Simulation summary

According to r2SCAN, BiI2Br [Imm2] has an E_form of -0.59 eV per atom.
At the r2SCAN+rVV10 level, Li2CdSe2 [P3m1, #156] shows an E_form of -1.10 eV per atom.
According to r2SCAN, TbHgPb [P-62m, #189] has an E_form of -0.41 eV per atom.
At the r2SCAN level, YNi4P2 [P42/mnm, #136] shows an E_form of -0.86 eV per atom.